Simulation summary

According to r2SCAN-D4//ωB97X-D3(BJ), the gas-phase dissociative electron attachment e⁻ + ZnMe(Me-amd) → Zn(Me-amd) + CH3⁻ (Me-amd: N,N'-dimethylacetamidinato) (remark: not checked against measurements) has a thermodynamic threshold (T = 0 K) of 3.05 eV.
According to ωB97M-V//ωB97X-D3(BJ), the gas-phase dissociative electron attachment e⁻ + Ga(vinyl) → Ga + C2H3⁻ (remark: not checked against measurements) has a thermodynamic threshold (T = 0 K) of 2.33 eV.
According to B2GP-PLYP-D3(BJ)//ωB97X-D3(BJ), the gas-phase ion-pair formation e⁻ + Sn(allyl) → Sn⁺ + allyl⁻ + e⁻ (remark: not checked against measurements) has a thermodynamic threshold (T = 0 K) of 8.70 eV.
At the B2GP-PLYP-D3(BJ)//ωB97X-D3(BJ) level, the gas-phase dissociative electron attachment e⁻ + BMe3(AsH3) → BMe2(AsH3)⁻ (rearranged) + CH3 (remark: not checked against measurements) shows a thermodynamic threshold (T = 0 K) of 0.51 eV.
At the PBE0-D3(BJ)//ωB97X-D3(BJ) level, the gas-phase dissociative ionization e⁻ + Hf(OMe)4(AsH3) → Hf(OMe)3(AsH3) + OCH3⁺ (rearranged) + 2 e⁻ (remark: not checked against measurements) shows a thermodynamic threshold (T = 0 K) of 12.15 eV.
At the ωB97M-V//ωB97X-D3(BJ) level, the gas-phase dissociative ionization e⁻ + BaCl2 → BaCl + Cl⁺ + 2 e⁻ (remark: not checked against measurements) shows a thermodynamic threshold (T = 0 K) of 18.07 eV.
At the PBE0-D3(BJ)//ωB97X-D3(BJ) level, the gas-phase dissociative ionization e⁻ + SiPhF2 → SiF2 + Ph⁺ + 2 e⁻ (remark: not checked against measurements) shows a thermodynamic threshold (T = 0 K) of 10.56 eV.
According to PBE0-D3(BJ)//ωB97X-D3(BJ), the gas-phase negative-ion formation process VI + e⁻ → I + V⁻ (remark: not checked against measurements; includes a large, rough spin-orbit shift) has a thermodynamic threshold (T = 0 K) of 2.62 eV.
According to r2SCAN-D4//ωB97X-D3(BJ), the gas-phase dissociative electron attachment e⁻ + W(OMe) → W⁻ + OCH3 (remark: not checked against measurements; includes a large, rough spin-orbit shift; a ground state's spin is unsure) has a thermodynamic threshold (T = 0 K) of 2.80 eV.
According to PBE0-D3(BJ)//ωB97X-D3(BJ), the gas-phase ion-pair formation e⁻ + tBuSH → CH3C(CH2)(CH3)SH⁺ (rearranged) + H⁻ + e⁻ (parent molecule: tert-butanethiol) (remark: not checked against measurements) has a thermodynamic threshold (T = 0 K) of 9.67 eV.
At the PBE0-D3(BJ)//ωB97X-D3(BJ) level, O atom elimination from ReO$_{3}$Br upon gas-phase electron capture to leave the ReO$_{2}$Br⁻ anion (remark: not checked against measurements) shows a thermodynamic threshold (T = 0 K) of 3.46 eV.
At the PBE0-D3(BJ)//ωB97X-D3(BJ) level, the gas-phase ion-pair formation e⁻ + GeCl3(OMe) → GeCl3⁻ + OCH3⁺ (rearranged) + e⁻ (remark: not checked against measurements) shows a thermodynamic threshold (T = 0 K) of 7.02 eV.
At the PBE0-D3(BJ)//ωB97X-D3(BJ) level, dissociative electron attachment to gas-phase SeO$_{2}$(OH)$_{2}$ giving SeO(OH)$_{2}$⁻ (a weakly bound complex of fragments) + O (remark: not checked against measurements) shows a thermodynamic threshold (T = 0 K) of 0.61 eV.
At the B2GP-PLYP-D3(BJ)//ωB97X-D3(BJ) level, the gas-phase dissociative electron attachment e⁻ + GaMeEt → GaEt + CH3⁻ (remark: not checked against measurements) shows a thermodynamic threshold (T = 0 K) of 1.48 eV.
According to ωB97M-V//ωB97X-D3(BJ), the gas-phase dissociative ionization e⁻ + F2 → F⁺ + F + 2 e⁻ (parent molecule: fluorine) has a thermodynamic threshold (T = 0 K) of 18.97 eV.
According to B2GP-PLYP-D3(BJ)//ωB97X-D3(BJ), the gas-phase dissociative ionization e⁻ + GaMe(nPr) → GaMe⁺ + nPr + 2 e⁻ (remark: not checked against measurements) has a thermodynamic threshold (T = 0 K) of 8.99 eV.
According to PBE0-D3(BJ)//ωB97X-D3(BJ), the gas-phase dissociative ionization e⁻ + Mg(NEtMe)(OH) → Mg(NEtMe) + OH⁺ + 2 e⁻ (remark: not checked against measurements) has a thermodynamic threshold (T = 0 K) of 17.40 eV.
According to r2SCAN-D4//ωB97X-D3(BJ), the gas-phase dissociative ionization e⁻ + CF2ClCF2Cl → CF2Cl⁺ + CF2Cl + 2 e⁻ (parent molecule: 1,2-dichlorotetrafluoroethane) has a thermodynamic threshold (T = 0 K) of 11.96 eV.
At the CCSD(T)//ωB97X-D3(BJ) level, the gas-phase dissociative electron attachment e⁻ + BMe(OMe)2 → BMe(OMe)⁻ + OCH3 (remark: not checked against measurements) shows a thermodynamic threshold (T = 0 K) of 5.55 eV.
At the PBE0-D3(BJ)//ωB97X-D3(BJ) level, the gas-phase dissociative electron attachment e⁻ + InCl3(NHMe2) → InCl2(NHMe2) + Cl⁻ (remark: not checked against measurements) shows a thermodynamic threshold (T = 0 K) of 0.47 eV.
According to ωB97M-V//ωB97X-D3(BJ), the gas-phase dissociative electron attachment e⁻ + SnF(OH)3 → Sn(OH)3⁻ + F (remark: not checked against measurements) has a thermodynamic threshold (T = 0 K) of 1.79 eV.
According to PBE0-D3(BJ)//ωB97X-D3(BJ), the gas-phase DEA channel Ni(CO)$_{3}$(PF$_{3}$) + e⁻ → Ni(CO)$_{3}$⁻ + PF$_{3}$ (remark: not checked against measurements) has a thermodynamic threshold (T = 0 K) of -0.06 eV.
At the ωB97M-V//ωB97X-D3(BJ) level, the gas-phase dissociative electron attachment e⁻ + AlMe(Me-amd) → Al(Me-amd)⁻ + CH3 (Me-amd: N,N'-dimethylacetamidinato) (remark: not checked against measurements) shows a thermodynamic threshold (T = 0 K) of 2.36 eV.
According to PBE0-D3(BJ)//ωB97X-D3(BJ), the production of NH$_{2}$⁻ plus TaCl$_{3}$ by dissociative attachment of a free electron to vapor-phase TaCl$_{3}$(NH$_{2}$) (remark: not checked against measurements; a ground state's spin is unsure) has a thermodynamic threshold (T = 0 K) of 3.54 eV.